First-principles data

Calculations on ω-Ti ((0001)-plane biaxial strain: -1.5%) with PET-OMat-S (machine-learned potential) yield an elastic strain energy of 6.870 meV atom⁻¹ and a mean in-plane stress σ∥ (positive = tensile) of -4.438 GPa.